neodymium oxycyanamide (Nd2O2(CN2)) [P-3m1, No. 164], p-type carriers by HSE06 -> Seebeck coefficient at 900 K (doping 1e+18 per cm³) 845 μV/K, Seebeck coefficient at 900 K (doping 1e+19 per cm³) 646 μV/K, Seebeck coefficient at 900 K (doping 1e+20 per cm³) 448 μV/K, Seebeck coefficient at 900 K (doping 1e+21 per cm³) 252 μV/K
K3VO3S [P21/m, No. 11], p-type carriers by r2SCAN + spin-orbit coupling (remark: The holes are so heavy that they may hop rather than move in bands, which the calculation assumes) -> Seebeck coefficient at 900 K (doping 1e+18 per cm³) 818 μV/K, Seebeck coefficient at 900 K (doping 1e+19 per cm³) 619 μV/K, Seebeck coefficient at 900 K (doping 1e+20 per cm³) 421 μV/K, Seebeck coefficient at 900 K (doping 1e+21 per cm³) 219 μV/K
lanthanum scandium oxide (LaScO3) [R-3c, No. 167], p-type carriers by HSE06 + spin-orbit coupling -> Seebeck coefficient at 900 K (doping 1e+18 per cm³) 812 μV/K, Seebeck coefficient at 900 K (doping 1e+19 per cm³) 614 μV/K, Seebeck coefficient at 900 K (doping 1e+20 per cm³) 421 μV/K, Seebeck coefficient at 900 K (doping 1e+21 per cm³) 254 μV/K
K3ScV2O8 [P-3m1], electrons by r2SCAN + spin-orbit coupling -> Seebeck coefficient at 900 K (doping 1e+18 per cm³) -761 μV/K, Seebeck coefficient at 900 K (doping 1e+19 per cm³) -562 μV/K, Seebeck coefficient at 900 K (doping 1e+20 per cm³) -365 μV/K, Seebeck coefficient at 900 K (doping 1e+21 per cm³) -175 μV/K
KSe3 [C2, No. 5], electrons in the conduction band by r2SCAN + spin-orbit coupling (remark: The undoped crystal's own electrons and holes change the coefficient by 10 μV/K or more up to 10¹⁸ per cm³ at 600 K and up to 10¹⁹ at 900 K, and the second set's often at heavier doping and lower temperature too. Those values hang on the gap, and on giving electrons and holes the same relaxation time. r2SCAN usually makes a gap too narrow. HSE06 gives these bands a gap of 1.12 eV) -> Seebeck coefficient at 900 K (doping 1e+18 per cm³) -162 μV/K, Seebeck coefficient at 900 K (doping 1e+19 per cm³) -417 μV/K, Seebeck coefficient at 900 K (doping 1e+20 per cm³) -296 μV/K, Seebeck coefficient at 900 K (doping 1e+21 per cm³) -116 μV/K
ScAuSi [P-6m2, No. 187], electrons in the conduction band by r2SCAN + spin-orbit coupling (remark: The undoped crystal's own electrons and holes change the coefficient by 10 μV/K or more up to 10²¹ per cm³ at 300 K, up to 10²¹ at 600 K and up to 10²¹ at 900 K, and the second set's often at heavier doping and lower temperature too. Those values, of which some even have their sign reversed, hang on the overlap, and on giving electrons and holes the same relaxation time. r2SCAN can close a real gap. HSE06 gives these bands no gap) -> Seebeck coefficient at 900 K (doping 1e+18 per cm³) 10 μV/K, Seebeck coefficient at 900 K (doping 1e+19 per cm³) 10 μV/K, Seebeck coefficient at 900 K (doping 1e+20 per cm³) 7 μV/K, Seebeck coefficient at 900 K (doping 1e+21 per cm³) -18 μV/K
CsNb(PO4)2 [C2/m, No. 12], p-type carriers by HSE06 + spin-orbit coupling (remark: The holes are so heavy that they may hop rather than move in bands, which the calculation assumes) -> Seebeck coefficient at 900 K (doping 1e+18 per cm³) 827 μV/K, Seebeck coefficient at 900 K (doping 1e+19 per cm³) 629 μV/K, Seebeck coefficient at 900 K (doping 1e+20 per cm³) 430 μV/K, Seebeck coefficient at 900 K (doping 1e+21 per cm³) 235 μV/K
TiS2 [R-3m], holes by HSE06 + spin-orbit coupling -> Seebeck coefficient at 900 K (doping 1e+18 per cm³) 187 μV/K, Seebeck coefficient at 900 K (doping 1e+19 per cm³) 346 μV/K, Seebeck coefficient at 900 K (doping 1e+20 per cm³) 226 μV/K, Seebeck coefficient at 900 K (doping 1e+21 per cm³) 80 μV/K